Computed values

compound; case; functional; remark; isotropic ¹¹B hyperfine coupling constant [MHz]; b(¹¹B) (A∥ = a + 2b) [MHz]
zinc-blende boron nitride; C_N–Be_B pair, charge -1, spin 1/2, about C3v symmetry, nucleus: B with 1 C at 1.55 Å and 3 N at 1.57 to 1.59 Å, 1.55 Å from the atom with the most spin, mean of 3 alike; r2SCAN on HSE06 geometries; in a test radical the isotropic part was over 25% off the all-electron value; -17.4; 2.99